DFT results

SnSb4O12(100) slab (Pbcn, No. 60) by r²SCAN → surface energy 0.8 J/m²
marcasite-type ruthenium diarsenide by HSE → electronic permittivity 16.49, lowest optical vibration at Γ 136 cm⁻¹, highest vibration at Γ, with the longitudinal shift 331 cm⁻¹